Simulation summary

Calculations on Mg2YAg (F-43m) with LDA yield a lowest optical phonon at the zone centre (negative if imaginary) of 109.3 cm⁻¹.

With SevenNet-l3i5 (machine-learned potential), we obtain for Sr3Fe2O5 (Immm) (at 6 GPa) a lowest optical phonon at the zone centre (negative if imaginary) of 67.85 cm⁻¹.